Calculated properties

* orthorhombic MgAg14In [Amm2, no. 38]: r2SCAN meta-GGA electrons per atom (filled shells, Ag 4d) 9.9, band centre from the Fermi level (filled shells, Ag 4d) -4.87 eV, electrons per atom (filled shells, In 5s) 1.5, band centre from the Fermi level (filled shells, In 5s) -6.09 eV, electrons per atom (filled shells, In 5p) 2.9, band centre from the Fermi level (filled shells, In 5p) -3.24 eV
* orthorhombic CsAu2PSe4 [I222, no. 23]: r²SCAN+rVV10 electrons per atom (filled shells, Cs 5p) 6.0, band centre from the valence band top (filled shells, Cs 5p) -7.95 eV, electrons per atom (filled shells, Au 5d) 9.6, band centre from the valence band top (filled shells, Au 5d) -3.07 eV, electrons per atom (filled shells, P 3p) 3.0, electrons per atom (filled shells, Se 4p) 4.5